Computed values

Compound	System	Functional	Remark	Elastic constant C44 [GPa]	Elastic constant C55 [GPa]	Elastic constant C66 [GPa]
Pca2₁ ZrO2 with 3.12% Mg on cation sites, compensated by vacancies on 1.56% of O sites	(111)-oriented film, ε = -2% (biaxial), one Zr31MgO63 special quasirandom structure, monodomain, x1 along the long cell axis, x3 along P referenced to fluorite	GGA-PBEsol	not checked against measurements	78	83	116
Pca2₁ ZrO2 with 12.5% La on cation sites, compensated by vacancies on 3.12% of O sites	fully relaxed, one Zr28La4O62 special quasirandom structure (SQS), single-domain, x_1 along the long axis and x_3 along P, with P referenced to fluorite	HSE	not checked against measurements; the polar phase is strongly distorted	67	51	72
Pca2₁ Hf0.5Zr0.5O2 with 6.25% Gd on cation sites, compensated by vacancies on 1.56% of O sites	(111)-oriented film, ε = +1% (biaxial), one Hf15Zr15Gd2O63 special quasirandom structure, monodomain, x1 along the long cell axis, x3 along P referenced to fluorite	DFT-LDA	not checked against measurements	82	77	113
polar orthorhombic (Pca21) Hf0.5Zr0.5O2 with Gd on 6.25% of the cation sites and Ta on 6.25% of the cation sites	fully relaxed, one Hf14Zr14Gd2Ta2O64 special quasirandom structure (SQS), single-domain, x_1 along the long axis and x_3 along P, with P referenced to fluorite	HSE	not checked against measurements	91	82	123
polar orthorhombic (Pca21) Hf0.5Zr0.5O2 with Sn on 6.25% of the cation sites	(001) film at 0% biaxial strain, one quasi-random Hf15Zr15Sn2O64 cell, single domain, axis 1 the long one and 3 along the polarization as counted from fluorite	r2SCAN+rVV10	not checked against measurements	93	87	131
Pca2₁ HfO2 with 3.12% Sr on cation sites, compensated by vacancies on 1.56% of O sites	(111)-oriented film, ε = -3% (biaxial), one Hf31SrO63 special quasirandom structure, monodomain, x1 along the long cell axis, x3 along P referenced to fluorite	DFT-LDA	not checked against measurements	95	103	138
polar orthorhombic (Pca21) Hf0.5Zr0.5O2 with Al on 6.25% of the cation sites, Y on 6.25% of the cation sites and compensating vacancies on 3.12% of the O sites	stress-free, one quasi-random Hf14Zr14Al2Y2O62 cell, single domain, axis 1 the long one and 3 along the polarization as counted from fluorite	DFT-LDA	not checked against measurements	43	54	93
Pca2₁ ZrO2 with 6.25% Ga on cation sites, compensated by vacancies on 1.56% of O sites	(111)-oriented film, ε = +1% (biaxial), one Zr30Ga2O63 special quasirandom structure, monodomain, x1 along the long cell axis, x3 along P referenced to fluorite	r2SCAN+rVV10	not checked against measurements	70	56	94